formula; system; method; Rh-O distance in the transition state (breaking bond) [Å]; O-H distance in the transition state (forming bond) [Å]; magnitude of the transition state's imaginary frequency (rigid slab) [cm-1]; net Bader charge on the adsorbate in the transition state [e]; zero-point correction to the forward barrier [eV]
the reaction Rh(hfac)(CO)2* + H* → Rh(CO)2* + Hhfac* on Rh(100); Hhfac: hexafluoroacetylacetone (enol), hfac: hexafluoroacetylacetonate; rev-vdW-DF2; 2.31; 1.38; 1150; -1.05; -0.09